DFT results

titanium osmium ruthenium silicide (TiOsRuSi) [F-43m] by LDA → Hill-averaged shear modulus G_H 146.7 GPa, Young's modulus E in the Hill approximation 377.6 GPa, C11 526.1 GPa, C12 179.9 GPa, C44 131.3 GPa
VMnAl2 intermetallic [F-43m] by GGA-PBEsol → Hill-averaged shear modulus G_H 62.95 GPa, Young's modulus E in the Hill approximation 169.0 GPa, C11 226.5 GPa, C12 154.4 GPa, C44 91.44 GPa